compound, symmetry, case, theory, result
CrVZrN3, P3m1, -0.75% biaxial strain in the (0001) plane, DFT (r2SCAN), density of states within about 0.2 eV of the Fermi level 0.393 states/eV per atom; spin polarisation near the Fermi level 46.22 %; largest spin moment on one atom 2.547 μB
Sr2RhCdN, "P4/mmm, tetragonal", under uniaxial strain of +2% in the [001] direction, DFT (LDA), "density of states within about 0.2 eV of the Fermi level 0.404 states/eV per atom; energy relative to the unstrained cell 6.638 meV/atom; uniaxial stress, positive in tension 4.826 GPa"
RuBi2, "Fm-3m, cubic", -, DFT-PBEsol, density of states within about 0.2 eV of the Fermi level 0.692 states/eV per atom; mean Fermi velocity 5.610 10⁵ m/s; energy relative to the C2/m structure 96.42 meV/atom
MnPd5Sb, "P4/mmm, tetragonal", -, DFT (LDA), density of states within about 0.2 eV of the Fermi level 0.316 states/eV per atom; spin polarisation near the Fermi level 50.27 %; shear modulus (Hill average) 65.78 GPa; Young's modulus (Hill average) 175.9 GPa; elastic constant C11 238.9 GPa; elastic constant C12 135.2 GPa